Calculated properties

With HSE06 on r2SCAN geometries, we obtain for Mn-doped 3C-SiC (F-43m) with 3.12% of the Si sites substituted (1.5×10²¹ cm⁻³) (periodically doped with neutral impurities, r2SCAN cell parameters from before doping, excluding SOC) (remark: not checked against measurements) a calculated centroid of the lowest majority-spin Mn-d-derived gap state relative to E_VBM of 1.49 eV, a calculated bottom of the lowest majority-spin Mn d level in the gap (above the valence band edge) of 1.49 eV, a calculated lowest majority-spin Mn d defect level in the band gap, top relative to the VBM of 1.49 eV, a filling of the lowest majority-spin Mn d level in the forbidden gap of 100 % and a share on Mn of the lowest majority-spin Mn d level in the gap of 44 %.